Calculated properties

CaRuBi2O8 (space group P2/m), neutral Bi vacancy, 24-atom cell
functional: DFT (r2SCAN)
mean density of states in a window of roughly ±0.4 eV centred on E$_{F}$: 0.325 states/eV per atom

W2N3 (space group P63/mmc), sheet, 1 layer
functional: r2SCAN+D3(BJ)
E$_{form}$: -0.16 eV atom⁻¹

Ti$_{4}$PdS$_{8}$ (space group F$\bar{4}$3m, no. 216), neutral Pd vacancy, supercell of 52 atoms
functional: DFT (PBEsol)
theoretical highest occupied to lowest unoccupied eigenvalue gap: 0.000 eV

ordered Hf$_{0.75}$Zr$_{2.25}$O (space group R32, no. 155), F at the O position (next to 3 Hf and 3 Zr), 1 out of 8
functional: r2SCAN+D3(BJ)
substitution energy: 2.11 eV

Sc$_{2}$PdCu$_{2}$, (110)-oriented film, thickness ≈ 12 Å, indices referred to the ordered cell, Ni substituted for the outermost Cu
functional: HSE12
mean density of states in a window of roughly ±0.2 eV centred on E$_{F}$: 0.346 states/eV per atom

AgAu$_{3}$Hg$_{4}$Se$_{3}$S (space group P1, no. 1)
functional: DFT (r2SCAN)
remark: doubtful: it relaxed to a cell whose proportions differ from the given one's by over 8%
E$_{form}$: -0.15 eV atom⁻¹

ordered ZrNi$_{2}$In$_{0.5}$Ga$_{0.5}$ (space group P$\bar{3}$m1, no. 164), (10$\bar{1}$0) surface plane, film thickness 10.8 Å
functional: MACE-MPA-0 (machine-learned potential)
specific surface energy: 2.00 J m-2

Mg2HfTiN4 (space group P2/m), neutral Mg vacancy (site 1 of 2), 32-atom cell
functional: DFT (r2SCAN)
average nearest-neighbor outward relaxation at the defect site: 0.098 angstrom
largest displacement magnitude among host-lattice atoms: 0.099 angstrom

CdIn$_{2}$Se$_{4}$ (space group I$\bar{4}$2m, no. 121), neutral In-on-Cd antisite, supercell of 28 atoms
functional: hybrid DFT (HSE06)
theoretical largest gap near E$_{F}$: 1.556 eV
theoretical highest occupied to lowest unoccupied eigenvalue gap: 0.000 eV
expt.: undoped CdIn2Se4 (pseudocubic, P-42m): band gap 1.61 eV (300 K, indirect, optical)

diamond-cubic Ge, Ru substitutional, 1 out of 54
functional: PET-OMat-S+D3(BJ) (machine-learned potential)
substitution energy: 1.79 eV

GeSi$_{12}$C (space group R3m, no. 160), In at the Ge position, 1 out of 4
functional: TM
remark: doubtful: it includes the strain energy of another functional's geometry
substitution energy: 1.55 eV

Cs$_{4}$PtO$_{4}$ (space group C2/m, no. 12), (010) surface plane, film thickness 6.6 Å
functional: DFT-LDA
remark: doubtful: it includes the strain energy of another functional's geometry
specific surface energy: 0.50 J m-2

TaRuCoZn (space group F$\bar{4}$3m, no. 216), Fe at the Ru position, 1 out of 8
functional: MACE-MPA-0 (machine-learned potential)
substitution energy: 0.75 eV

SrMgSi (space group Pnma, no. 62), (100) surface plane, film thickness 11.6 Å
functional: DFT (PBEsol)
specific surface energy: 1.16 J m-2

AuAsTe (space group Cm, no. 8), (010) surface plane, film thickness 10.0 Å
functional: HSE03+SOC
mean density of states in a window of roughly ±0.2 eV centred on E$_{F}$: 0.319 states/eV per atom

BaMnRuP$_{2}$ (space group I$\bar{4}$m2, no. 119), (100) surface plane, film thickness 5.8 Å
functional: DFT (PBEsol)
work function φ: 3.78 eV

CaZnGe (space group P63/mmc)
functional: DFT (r2SCAN)
mean density of states in a window of roughly ±0.2 eV centred on E$_{F}$: 0.193 states/eV per atom

SiGeC$_{3}$ (space group Cm, no. 8)
functional: GLLB-SC
hole effective mass m$_{h}$* harmonically averaged over directions: 0.422 mₑ

HfZrCTe (space group P$\bar{3}$m1, no. 164), (11$\bar{2}$0) surface plane, film thickness 5.2 Å
functional: hybrid DFT (HSE06)
remark: doubtful: it includes the strain energy of another functional's geometry
specific surface energy: 1.73 J m-2

Ca3Cu2O5 (space group Immm), (010) surface, 3.8 Å film
functional: optPBE-vdW
remark: doubtful: it includes the strain energy of another functional's geometry
specific surface energy: 1.24 J m-2

Y$_{2}$Se$_{2}$Te (space group Immm, no. 71)
functional: DFT (PBEsol)
cell volume per atom: 30.9 Å3/atom

ordered Hf$_{0.5}$Zr$_{0.5}$N (space group Pmmn, no. 59), (100) surface plane, film thickness 14.1 Å
functional: hybrid DFT (HSE06)
mean density of states in a window of roughly ±0.2 eV centred on E$_{F}$: 0.272 states/eV per atom

Al8P5As3 (space group Cm), Si substituting for P (site 3 of 4), 1 in 10
functional: hybrid DFT (HSE06)
theoretical largest gap near E$_{F}$: 1.977 eV
theoretical highest occupied to lowest unoccupied eigenvalue gap: 0.000 eV

Cs3Rb2I5 (space group C2/m), (100) surface, 22.9 Å film
functional: DFT-LDA
electron affinity (EA): 2.19 eV

ordered Ga$_{0.5}$Al$_{0.5}$Bi (space group I$\bar{4}$2d, no. 122), (110) surface plane, film thickness 9.0 Å
functional: HSE12
electron affinity (EA): 3.49 eV

TiCu2Al (space group P2/m), neutral Al-on-Cu antisite (next to 4 Al, 6 Cu and 2 Ti), 36-atom cell
functional: hybrid DFT (HSE06)
mean density of states in a window of roughly ±0.4 eV centred on E$_{F}$: 0.560 states/eV per atom

AuAsO$_{3}$ (space group C2/m, no. 12)
functional: DFT (PBEsol)
E$_{form}$: -0.79 eV atom⁻¹

ZrPd2Cu (space group Pmmn), (100) surface, 4.6 Å film
functional: DFT (PBEsol)
mean density of states in a window of roughly ±0.2 eV centred on E$_{F}$: 0.508 states/eV per atom

FeRhS$_{4}$ (space group P2$_{1}$/c, no. 14), (001) surface plane, film thickness 11.0 Å
functional: r2SCAN+rVV10
remark: doubtful: it includes the strain energy of another functional's geometry
specific surface energy: 0.79 J m-2

In3GaSb4 (space group P-4m2), Mg substituting for Ga, 1 in 4
functional: DFT (r2SCAN)
a-axis length: 4.600 angstrom
unit-cell parameter c: 12.80 angstrom
average distance from the dopant site to its 4 nearest neighbors: 2.797 angstrom
change in cell volume per atom: 0.323 %

Zr8N3O2 (space group C2/m), Sn substituting for Zr (next to 2 N and 2 O), 1 in 16
functional: r2SCAN+SOC
remark: doubtful: it includes the strain energy of another functional's geometry
substitution energy: 2.54 eV

Ti$_{2}$ZnSb$_{3}$ (space group P$\bar{4}$m2, no. 115), neutral Sb vacancy (5-fold site), 24-atom supercell, referenced to the pure elements
functional: MACE-MPA-0 (machine-learned potential)
formation energy: 2.59 eV